DFT results

Q: What does rev-vdW-DF2 give for the surface reaction CH₃CHO_ads → CH₃CO_ads + H_ads on RuAl(110), Al/Ru termination?
A: The d_TS(C-H), breaking bond is 1.37 angstrom, the transition-state imaginary-mode wavenumber with immobile slab atoms, sign dropped is 237 cm-1, the net QTAIM charge on the adsorbate in the transition state is -0.86 e and the ZPVE correction to the forward barrier height is -0.05 eV.

Task: estimate the rev-vdW-DF2 result for the dissociation of adsorbed CH₂CHO into adsorbed CH₂CO and H on Pt(111).
Answer: d_TS(C-H), breaking bond 1.46 angstrom, transition-state imaginary-mode wavenumber with immobile slab atoms, sign dropped 486 cm-1, net QTAIM charge on the adsorbate in the transition state 0.05 e and ZPVE correction to the forward barrier height -0.13 eV